| formula | symmetry | functional | calculated bandgap energy [eV] |
|---|---|---|---|
| RhKS₂ | P-3m1 | DFT-HSE06 | 2.29 |
| LiBiF6 | P312 | DFT-r2SCAN | 3.56 |